Calculated properties

At the rev-vdW-DF2//r²SCAN+rVV10 level, a neutral B atom on Ga's site in β phase of the clean GaAs(001)-c(4×4) surface (slab model with a 1.28 nm² lateral cell) (remark: r2SCAN+rVV10 missed its lab check) shows a segregation energy from the ninth atomic layer to the third atomic layer (negative if favourable) of -0.70 eV, a segregation energy from the ninth atomic layer to the fifth atomic layer (negative if favourable) of -0.07 eV and a segregation energy from the ninth atomic layer to the seventh atomic layer (negative if favourable) of -0.06 eV.